DFT results

clean Si0.75Ge0.25(001)-2×1, band of the Si-H stretch of SiH bonded to two Cl and Si (one mode per cell) at the reacting site after the step SiH2Cl2(g) → SiHCl2* + H* (at the two atoms of one dimer (bare Si and bare Si)), 2.4 nm² cell
functional: r²SCAN+rVV10
remark: not checked against measurements; this method's intensities are noisy on Si and Ge, and weak ones by twofold or more; the product may have lower forms
infrared intensity (per cell, field normal to the surface): 0.7 km/mol

reaction Ti(N(CH3)2)3Cp(g) + 2 SiCl4(g) + 5 H2(g) → TiSi2(s) + 3 CH3NCH2(g) + 5/2 C2H4(g) + 8 HCl(g)
functional: RPBE//rev-vdW-DF2
remark: this method missed its lab check, putting depositions too far uphill
electronic reaction energy: 8.13 eV
reaction free energy with each gas at 1 bar (200 °C): 3.43 eV
reaction free energy with each gas at 1 bar (300 °C): 2.49 eV
reaction free energy with each gas at 1 bar (400 °C): 1.56 eV

non-crystalline Ga-Zn oxide of metal composition Ga:Zn = 1:5, H atom (neighbours Zn at 1.69 Å (which has 3 O), Zn at 1.70 Å (4 O); nearest O at 2.44 and 2.62 Å) at interstitial H (charge 0; as H on metal; nearest metals Zn at 1.7 Å, Zn at 1.7 Å, Ga at 2.9 Å, Zn at 3.0 Å and Zn at 3.1 Å)
functional: HSE06 on r²SCAN geometries
remark: a learned potential made the glass; the structure isn't a minimum in HSE06; this form is never the stable one in HSE06
net s spin on the atom (in its PAW sphere): 0.135 electrons

ZnO (0001) facet (wurtzite, fluorinated, bridging F density 5.6 nm⁻²) after an areal HF uptake of 3.7 nm⁻², reaction HF(g) → HF(surface, split or whole), 1.08 nm² cell
functional: rev-vdW-DF2//r²SCAN+rVV10
remark: not checked against measurements; a rebuilt layer, which a real surface needn't reach; the polar slab has an unscreened field
mean reaction energy (from zero up to this coverage): -1.30 eV
mean reaction energy (from 1.9 per nm² up to this coverage): -1.20 eV

a-MoO₃ with 4.1 OH/nm² (Mo native oxide model), reaction O-H* + Hf(NMe2)4 → O-Hf(NMe2)3* + HNMe2 (Hf(NMe2)4 = tetrakis(dimethylamido)hafnium) at a full inhibitor layer of (dimethylamino)trimethylsilane (bound by SiMe3(NMe2) + H* → SiC3H9* + C2H7N; 2.7 per nm²), 1.46 nm² cell, gas at 10 Pa
functional: transition-state theory on rev-vdW-DF2//r²SCAN+rVV10
remark: not checked against measurements; a surface atom is drawn up, over an unknown barrier; may be too low, as electrons probably enter the slab's coarsely sampled conduction band; one patch of a glass that a learned potential made; with estimated vibrations
Arrhenius activation energy of desorption of the gaseous product (250 °C): 0.62 eV
log10 of the rate constant of desorption of the gaseous product in s⁻¹ (250 °C): 12.8

methylated amorphous SiO₂ with 2.8 × 10¹⁴ Si-CH₃/cm² and 1.4 × 10¹⁴ OH/cm² (SiOCH model), reaction O-H* + Ru(cymene)(chd) → O-Ru(chd)(cymene·H)* (Ru(cymene)(chd) = (1,3-cyclohexadiene)(p-cymene)ruthenium) at a full inhibitor layer of bis(dimethylamino)dimethylsilane (bound by SiMe2(NMe2)2 + H* → SiC4H12N* + C2H7N; 0.7 per nm²), 1.45 nm² cell, gas at 10 Pa
functional: transition-state theory on optB88-vdW//r²SCAN+rVV10
remark: not checked against measurements; an unconfirmed saddle; one patch of a glass that a learned potential made; the product can fall back, so it assumes a further step that takes 1 s; the slab may have a lower form; with estimated vibrations
log10 of the net rate per site in s⁻¹, ignoring competing reactions (150 °C): -15.8
log10 of the net rate per site in s⁻¹, ignoring competing reactions (250 °C): -15.9
log10 of the net rate per site in s⁻¹, ignoring competing reactions (350 °C): -15.9

Na and Sc co-doped wurtzite ZnO (4.17% and 4.17% of cation sites, respectively), stress-free, one quasi-random Zn44Na2Sc2O48 cell, uniform polarization reversal through the layered hexagonal structure
functional: r²SCAN+rVV10
mean travel of the anions relative to the cations: 1.228 Å
effective charge of an anion over its travel: -2.00 e

post-reactive complex for HfF₄ + AlH₃ → HfHF₃ + AlH₂F (ligand exchange, gas phase), singlet
functional: ωB97X-D3(BJ)
Al-F distance (bond that the reaction forms): 1.81 Å
Al-F Mayer bond order (bond that the reaction forms): 0.60

pair of neutral Kr and Pb atoms in vacuum, lowest electronic state found, relative to the separate atoms
functional: scalar-relativistic ωB97M-V
remark: not checked against measurements
interaction energy (0.8 Å apart): 685.1 eV
interaction energy (0.9 Å apart): 425.8 eV
interaction energy (1 Å apart): 270.9 eV

otherwise H-covered Si(001)-2×1, with its top three layers of Ge, reaction Cl* + H* → HCl(g) (recombinative desorption) with one atom from each of two neighbouring top atoms that aren't dimerised (GeH-Cl and GeH-H), 2.36 nm² cell
functional: r²SCAN+rVV10
zero-point correction to the activation barrier: -0.13 eV
zero-point correction to the reaction energy (to the separated products): -0.06 eV

NH₂/NH-terminated amorphous Si₃N₄ (4.3 NH₂/nm², 4.3 NH/nm²), reaction N-H* + HfCp(OMe)3 → N-Hf(C5H5)(OMe)2* + MeOH (HfCp(OMe)3 = (cyclopentadienyl)trimethoxohafnium) at a full inhibitor layer of acetylacetone (enol) (bound by Hacac + NH2* → C5H7O2* + NH3; 3.4 per nm²), 1.16 nm² cell, gas at 10 Pa
functional: transition-state theory on ωB97M-V//r²SCAN+rVV10
remark: not checked against measurements; from a constrained structure, not a true saddle; its edge-sharing tetrahedra may be unusually reactive; one patch of a glass that a learned potential made; the slab has a lower form; with estimated vibrations
log10 of the rate constant of the reaction from the adsorbed state in s⁻¹ (250 °C): -32.7

an O vacancy near the interface of SiO2 on Si0.5Ge0.5(001) strained to Si, 0.9 Å into the Si0.5Ge0.5 from interface 1, total charge +1, reaction: Si-H-Si → Si-Si + H on a nearby anion
functional: r²SCAN + transition-state theory with a kT/h prefactor
remark: one path at one site in one model; not checked against measurements
log10 of the zero-point-corrected forward rate per second (at 125 °C): -9.6
log10 of the zero-point-corrected forward rate per second (at 400 °C): -0.2
log10 of the zero-point-corrected reverse rate per second (at 125 °C): 3.7
log10 of the zero-point-corrected reverse rate per second (at 400 °C): 7.7

initially bare (100) surface of MgO after replacing 2.8 O per nm² with 2 Cl each, removal of one surface atom as MgCl2(g), 1.41 nm² cell
functional: RPBE//r²SCAN+rVV10
remark: not checked against measurements; a rebuilt layer, which a real surface needn't reach; an upper bound
removal energy (at the easiest site found, with any ligands taken from the surface): 1.13 eV

non-crystalline In-Ga oxide of metal composition In:Ga = 1:5, In atom (bonded to 5 O and 1 H; to 6 O without the defect; 1.95 Å from the defect) at interstitial H (charge -1; as H on metal; nearest metals Ga at 1.7 Å, In at 2.0 Å, Ga at 3.1 Å, Ga at 3.2 Å and Ga at 3.2 Å)
functional: r2SCAN
remark: such values missed their lab check, which had only other elements; a learned potential made the glass; usually not the lowest form at this charge; includes a lasting rearrangement of the glass
quadrupole coupling C_Q of ¹¹⁵In: -270 MHz
field-gradient asymmetry η: 0.79

underdense amorphous InGaZnO₄ of density 5.24 g/cm³, Zn atom (bonded to 4 O; 2.65 Å from the defect) at interstitial H (charge -1; as a hydroxyl; nearest metals Zn at 2.5 Å, In at 2.5 Å, In at 2.6 Å, Zn at 2.6 Å and In at 3.6 Å)
functional: r2SCAN
remark: such values missed their lab check; a learned potential made the glass; metals trap two of the electrons, and in HSE06 such forms are almost never as stable as charge +1; includes a lasting rearrangement of the glass
quadrupole coupling C_Q of ⁶⁷Zn: 25.4 MHz
field-gradient asymmetry η: 0.72

reaction Mo(CH2CHCH2)Cp(CO)2(g) + 4 HCHO(g) → Mo(s) + 4 C2H2(g) + 6 CO(g) + 5 H2(g)
functional: rev-vdW-DF2
remark: this method missed its lab check, putting depositions too far uphill
electronic reaction energy: 12.68 eV
reaction free energy with each gas at 1 bar (200 °C): 4.48 eV
reaction free energy with each gas at 1 bar (300 °C): 3.05 eV
reaction free energy with each gas at 1 bar (400 °C): 1.61 eV

gas-phase reaction WCl3(OH)3 → WCl2(OH)3 + Cl
functional: ωB97M-V//PBE0-D3(BJ) in PySCF
bond dissociation enthalpy at 298 K: 226.5 kJ/mol

amorphous Al₂O₃ with 7.2 OH groups/nm², O atom (bonded to C and Si, and to Al of the surface) of intact adsorbed SiMe3(OEt), coverage 0.90 per nm²
functional: r²SCAN ΔSCF on r²SCAN+rVV10 geometries
remark: its lab check passed, but had no case like this; one small patch, and a learned potential made the glass; the surface is metastable, as it has a lower form
core-level O 1s binding energy (from the vacuum level of the adsorbate-free surface, calibrated to one measured line): 538.40 eV
core-level O 1s binding-energy shift (relative to the substrate's own line): 2.37 eV
initial-state part of the O 1s shift (relative to the substrate's own line): 2.15 eV
final-state (screening) part of the O 1s shift (relative to the substrate's own line): 0.22 eV

gas-phase electron-impact dissociative ionization e + GeF₄(NH₃) → GeF₃(NH₃)⁺ + F + 2e
functional: ωB97M-V//ωB97X-D3(BJ)
remark: not checked against measurements
thermochemical threshold energy at 0 K: 12.28 eV

zinc blende GaN with Be on 6.25% of the cation sites and compensating vacancies on 2.08% of the N sites, stress-free, one quasi-random Ga45Be3N47 cell
functional: r²SCAN+rVV10
remark: not checked against measurements
lattice constant a: 4.470 Å

Ca and Ta co-doped wurtzite GaN (16.7% and 8.33% of cation sites, respectively), stress-free, one quasi-random Ga36Ca8Ta4N48 cell, uniform polarization reversal through the layered hexagonal structure
functional: PBEsol
remark: the same calculation in r2SCAN+rVV10 missed its lab check; real films switch at far lower fields
intrinsic coercive field from the path's steepest slope (forward): 31.0 MV/cm
intrinsic coercive field from the path's steepest slope (backward): 28.5 MV/cm

decomposition of chemisorbed or physisorbed C₂H₂ to surface-bound CHC and H on Hf/N-terminated HfN(100)
functional: harmonic transition-state theory on rev-vdW-DF2
remark: this method missed its lab check on barriers; the program warned about an electronic state
log10 of the forward rate constant in s⁻¹ (200 °C): 4.6
log10 of the forward rate constant in s⁻¹ (300 °C): 6.1
log10 of the forward rate constant in s⁻¹ (400 °C): 7.2
log10 of the backward rate constant in s⁻¹ (300 °C, per site at unit coverages): 5.2

Al(C₂H₅)₂Cl adsorbed on the Al/Ni-terminated NiAl(110) surface
functional: rev-vdW-DF2
zero-point energy change on adsorption: -0.01 eV
net Bader charge on the adsorbate: -0.17 e
work function change on adsorption (one adsorbate per 0.94 nm²): 0.02 eV
highest harmonic wavenumber of the adsorbate: 2991 cm-1

GaN (P6₃mc), Ga-site Na at an a+c mixed threading dislocation (TMD), Burgers vector 1/3⟨11-23⟩, line along [0001], glide plane (1-100), lowest core structure found, one defect per 10.4 Å of line
functional: r2SCAN
remark: this method missed its lab check in Si; may not be converged with the cell's size; the clean core glided as it trapped holes
binding energy to the dislocation (positive if they attract, Fermi level 0.5 eV above the valence band): 4.11 eV
binding energy to the dislocation (positive if they attract, Fermi level 1.99 eV above the valence band): 2.41 eV